DFT results

Task: estimate the TASK result for O vacancy decorated with 2 H atoms near the amorphous Al₂O₃/amorphous SiO₂ interface (at a depth of 2.6 Å in amorphous Al₂O₃ from interface 1) (remark: one site in one model; a metastable level in HSE06; the passivant doesn't stay bonded at the defect; an unsure charge correction; the same calculation in HSE06 missed its lab check).
Answer: +4/+3 CTL referenced to the VBM of amorphous Al₂O₃ 2.86 eV